rigid-ion Morse (force field) run on SrMg₇O₈ in No. 156 finished: bulk modulus = 103 GPa
HSE run on Zr₂InZn₆ in No. 191 (remark: doubtful: it includes the strain energy of another functional's geometry) finished: formation energy = -0.2 eV/atom